Simulation summary

[LAK on r2SCAN geometries] amorphous InGaZnO4, O atom (bonded to 3 In and 1 Zn; 2.86 Å from the defect) at an O vacancy holding one H (charge +1; as H on metal; the missing O was bonded to 1 In, 1 Ga and 2 Zn; nearest metals Ga at 1.9 Å, In at 2.3 Å, Zn at 2.6 Å, Zn at 3.1 Å and In at 3.6 Å) (remark: such values missed their lab check; a learned potential made the glass; includes a lasting rearrangement of the glass; the sign means little, as η is near 1): ¹⁷O NMR quadrupolar coupling parameter C_Q = 1.49 MHz